Within HSE06 + SOC, p-type conduction in Mg2ZnTe3 (Cc, #9) is found to have a thermopower S with 1e+18 carriers/cm³ at 600 K of 608 uV/K, a thermopower S with 1e+19 carriers/cm³ at 600 K of 410 uV/K, a thermopower S with 1e+20 carriers/cm³ at 600 K of 220 uV/K and a thermopower S with 1e+21 carriers/cm³ at 600 K of 72 uV/K.
Holes in CdZnSe2 (P3m1) was studied in HSE06 + SOC, where its thermopower S with 1e+18 carriers/cm³ at 600 K equals 562 uV/K, its thermopower S with 1e+19 carriers/cm³ at 600 K equals 368 uV/K, its thermopower S with 1e+20 carriers/cm³ at 600 K equals 200 uV/K and its thermopower S with 1e+21 carriers/cm³ at 600 K equals 80 uV/K.
Electron transport in Ca2Sn3O8 (C2/m, #12) was studied in HSE06 + SOC, where its thermopower S with 1e+18 carriers/cm³ at 600 K equals -457 uV/K, its thermopower S with 1e+19 carriers/cm³ at 600 K equals -263 uV/K and its thermopower S with 1e+20 carriers/cm³ at 600 K equals -99 uV/K.
Electron transport in In2F3 (C2/m, #12) was studied in r²SCAN + SOC, where its thermopower S with 1e+18 carriers/cm³ at 600 K equals -536 uV/K, its thermopower S with 1e+19 carriers/cm³ at 600 K equals -339 uV/K, its thermopower S with 1e+20 carriers/cm³ at 600 K equals -159 uV/K and its thermopower S with 1e+21 carriers/cm³ at 600 K equals -47 uV/K.
Holes in HoOCl (P4/nmm) was studied in r²SCAN + SOC, where its thermopower S with 1e+18 carriers/cm³ at 600 K equals 776 uV/K, its thermopower S with 1e+19 carriers/cm³ at 600 K equals 578 uV/K, its thermopower S with 1e+20 carriers/cm³ at 600 K equals 385 uV/K and its thermopower S with 1e+21 carriers/cm³ at 600 K equals 213 uV/K.
Electrons in Ag2SnGeS4 (Pmn21) was studied in r²SCAN + SOC, where its thermopower S with 1e+18 carriers/cm³ at 600 K equals -716 uV/K, its thermopower S with 1e+19 carriers/cm³ at 600 K equals -518 uV/K, its thermopower S with 1e+20 carriers/cm³ at 600 K equals -323 uV/K and its thermopower S with 1e+21 carriers/cm³ at 600 K equals -144 uV/K.
P-type conduction in tetradymite-type Bi2Te2Se was studied in r²SCAN + SOC (remark: The undoped crystal's own electrons and holes change the coefficient by 10 μV/K or more up to 10¹⁸ per cm³ at 300 K, up to 10¹⁹ at 600 K and up to 10²⁰ at 900 K, and the second set's often at heavier doping and lower temperature too. Those values, of which some even have their sign reversed, hang on the gap, and on giving electrons and holes the same relaxation time. r2SCAN usually makes a gap too narrow. HSE06 gives these bands a gap of 0.27 eV), where its thermopower S with 1e+18 carriers/cm³ at 600 K equals 11 uV/K, its thermopower S with 1e+19 carriers/cm³ at 600 K equals 212 uV/K, its thermopower S with 1e+20 carriers/cm³ at 600 K equals 218 uV/K and its thermopower S with 1e+21 carriers/cm³ at 600 K equals 79 uV/K.
Electron transport in CaWON2 (P1, #1) was studied in r²SCAN + SOC (remark: The undoped crystal's own electrons and holes change the coefficient by 10 μV/K or more up to 10¹⁸ per cm³ at 900 K, and the second set's often at heavier doping and lower temperature too. Those values hang on the gap, and on giving electrons and holes the same relaxation time. r2SCAN usually makes a gap too narrow. HSE06 gives these bands a gap of 1.62 eV), where its thermopower S with 1e+18 carriers/cm³ at 600 K equals -637 uV/K, its thermopower S with 1e+19 carriers/cm³ at 600 K equals -440 uV/K, its thermopower S with 1e+20 carriers/cm³ at 600 K equals -249 uV/K and its thermopower S with 1e+21 carriers/cm³ at 600 K equals -80 uV/K.
P-type conduction in pyrochlore scandium disilicate was studied in r²SCAN + SOC, where its thermopower S with 1e+18 carriers/cm³ at 600 K equals 825 uV/K, its thermopower S with 1e+19 carriers/cm³ at 600 K equals 627 uV/K, its thermopower S with 1e+20 carriers/cm³ at 600 K equals 429 uV/K and its thermopower S with 1e+21 carriers/cm³ at 600 K equals 230 uV/K.
P-type conduction in ZnBe3O4 (I-42m, #121) was studied in r²SCAN + SOC, where its thermopower S with 1e+18 carriers/cm³ at 600 K equals 800 uV/K, its thermopower S with 1e+19 carriers/cm³ at 600 K equals 602 uV/K, its thermopower S with 1e+20 carriers/cm³ at 600 K equals 406 uV/K and its thermopower S with 1e+21 carriers/cm³ at 600 K equals 223 uV/K.
P-type conduction in Sr4CaTe5 (I4/mmm, #139) was studied in HSE06 + SOC, where its thermopower S with 1e+18 carriers/cm³ at 600 K equals 544 uV/K, its thermopower S with 1e+19 carriers/cm³ at 600 K equals 347 uV/K, its thermopower S with 1e+20 carriers/cm³ at 600 K equals 162 uV/K and its thermopower S with 1e+21 carriers/cm³ at 600 K equals 50 uV/K.
P-type conduction in alpha-magnesium bismuthide was studied in r²SCAN + SOC (remark: The undoped crystal's own electrons and holes change the coefficient by 10 μV/K or more up to 10²⁰ per cm³ at 300 K, up to 10²⁰ at 600 K and up to 10²⁰ at 900 K, and the second set's often at heavier doping and lower temperature too. Those values, of which some even have their sign reversed, hang on the overlap, and on giving electrons and holes the same relaxation time. r2SCAN can close a real gap. HSE06 gives these bands no gap), where its thermopower S with 1e+18 carriers/cm³ at 600 K equals -76 uV/K, its thermopower S with 1e+19 carriers/cm³ at 600 K equals -74 uV/K, its thermopower S with 1e+20 carriers/cm³ at 600 K equals -37 uV/K and its thermopower S with 1e+21 carriers/cm³ at 600 K equals 47 uV/K.
P-type conduction in MgB9N (R-3m, #166) was studied in r²SCAN + SOC, where its thermopower S with 1e+18 carriers/cm³ at 600 K equals 676 uV/K, its thermopower S with 1e+19 carriers/cm³ at 600 K equals 478 uV/K, its thermopower S with 1e+20 carriers/cm³ at 600 K equals 282 uV/K and its thermopower S with 1e+21 carriers/cm³ at 600 K equals 110 uV/K.
Within HSE06 + SOC, p-type conduction in Cu2ZrTe2Se (C2/m, #12) is found to have a thermopower S with 1e+18 carriers/cm³ at 600 K of 473 uV/K, a thermopower S with 1e+19 carriers/cm³ at 600 K of 296 uV/K, a thermopower S with 1e+20 carriers/cm³ at 600 K of 130 uV/K and a thermopower S with 1e+21 carriers/cm³ at 600 K of 52 uV/K.
Electron transport in DyCu4In (F-43m, #216) was studied in HSE06, where its thermopower S with 1e+18 carriers/cm³ at 600 K equals 21 uV/K, its thermopower S with 1e+19 carriers/cm³ at 600 K equals 16 uV/K and its thermopower S with 1e+20 carriers/cm³ at 600 K equals -27 uV/K.
Electrons in CsReF8 (P4/nmm) was studied in HSE06 + SOC (remark: The electrons are so heavy that they may hop rather than move in bands, which the calculation assumes), where its thermopower S with 1e+18 carriers/cm³ at 600 K equals -811 uV/K, its thermopower S with 1e+19 carriers/cm³ at 600 K equals -612 uV/K, its thermopower S with 1e+20 carriers/cm³ at 600 K equals -413 uV/K and its thermopower S with 1e+21 carriers/cm³ at 600 K equals -208 uV/K.
Within HSE06, electron transport in PrAuSn (P6_3mc, #186) is found to have a thermopower S with 1e+18 carriers/cm³ at 600 K of -20 uV/K, a thermopower S with 1e+19 carriers/cm³ at 600 K of -21 uV/K, a thermopower S with 1e+20 carriers/cm³ at 600 K of -30 uV/K and a thermopower S with 1e+21 carriers/cm³ at 600 K of -59 uV/K.
P-type conduction in barium perchlorate (Ba(ClO4)2) (Fddd, #70) was studied in HSE06 + SOC (remark: The holes are so heavy that they may hop rather than move in bands, which the calculation assumes), where its thermopower S with 1e+18 carriers/cm³ at 600 K equals 840 uV/K, its thermopower S with 1e+19 carriers/cm³ at 600 K equals 642 uV/K, its thermopower S with 1e+20 carriers/cm³ at 600 K equals 444 uV/K and its thermopower S with 1e+21 carriers/cm³ at 600 K equals 245 uV/K.
Within r²SCAN + SOC, electrons in wurtzite GeSi (P63mc) (remark: The undoped crystal's own electrons and holes change the coefficient by 10 μV/K or more up to 10¹⁸ per cm³ at 600 K and up to 10¹⁹ at 900 K, and the second set's often at heavier doping and lower temperature too. Those values hang on the gap, and on giving electrons and holes the same relaxation time. r2SCAN usually makes a gap too narrow. HSE06 gives these bands a gap of 0.91 eV) is found to have a thermopower S with 1e+18 carriers/cm³ at 600 K of -660 uV/K, a thermopower S with 1e+19 carriers/cm³ at 600 K of -494 uV/K, a thermopower S with 1e+20 carriers/cm³ at 600 K of -298 uV/K and a thermopower S with 1e+21 carriers/cm³ at 600 K of -117 uV/K.
Within HSE06 + SOC, p-type conduction in InGaN2 (Pmc2_1, #26) is found to have a thermopower S with 1e+18 carriers/cm³ at 600 K of 640 uV/K, a thermopower S with 1e+19 carriers/cm³ at 600 K of 444 uV/K, a thermopower S with 1e+20 carriers/cm³ at 600 K of 260 uV/K and a thermopower S with 1e+21 carriers/cm³ at 600 K of 129 uV/K.
Electron transport in Rb2C6O4Br2·2H2O (P2_1/c, #14) was studied in r²SCAN + SOC (remark: The undoped crystal's own electrons and holes change the coefficient by 10 μV/K or more up to 10¹⁸ per cm³ at 900 K, and the second set's often at heavier doping and lower temperature too. Those values hang on the gap, and on giving electrons and holes the same relaxation time. r2SCAN usually makes a gap too narrow. HSE06 gives these bands a gap of 2.29 eV; The electrons are so heavy that they may hop rather than move in bands, which the calculation assumes), where its thermopower S with 1e+18 carriers/cm³ at 600 K equals -768 uV/K, its thermopower S with 1e+19 carriers/cm³ at 600 K equals -569 uV/K, its thermopower S with 1e+20 carriers/cm³ at 600 K equals -370 uV/K and its thermopower S with 1e+21 carriers/cm³ at 600 K equals -162 uV/K.
Within r²SCAN + SOC, electrons in Sm3AlC (Pm-3m) (remark: The undoped crystal's own electrons and holes change the coefficient by 10 μV/K or more up to 10²¹ per cm³ at 300 K, up to 10²¹ at 600 K and up to 10²¹ at 900 K, and the second set's often at heavier doping and lower temperature too. Those values, of which some even have their sign reversed, hang on the overlap, and on giving electrons and holes the same relaxation time. r2SCAN can close a real gap) is found to have a thermopower S with 1e+18 carriers/cm³ at 600 K of 16 uV/K, a thermopower S with 1e+19 carriers/cm³ at 600 K of 15 uV/K, a thermopower S with 1e+20 carriers/cm³ at 600 K of 5 uV/K and a thermopower S with 1e+21 carriers/cm³ at 600 K of -63 uV/K.
Within HSE06 + SOC, p-type conduction in Ca2ZnO3 (Cmc2_1, #36) is found to have a thermopower S with 1e+18 carriers/cm³ at 600 K of 809 uV/K, a thermopower S with 1e+19 carriers/cm³ at 600 K of 611 uV/K, a thermopower S with 1e+20 carriers/cm³ at 600 K of 412 uV/K and a thermopower S with 1e+21 carriers/cm³ at 600 K of 210 uV/K.
Holes in Pm2O3 (P-3m1) was studied in HSE06, where its thermopower S with 1e+18 carriers/cm³ at 600 K equals 779 uV/K, its thermopower S with 1e+19 carriers/cm³ at 600 K equals 581 uV/K, its thermopower S with 1e+20 carriers/cm³ at 600 K equals 389 uV/K and its thermopower S with 1e+21 carriers/cm³ at 600 K equals 224 uV/K.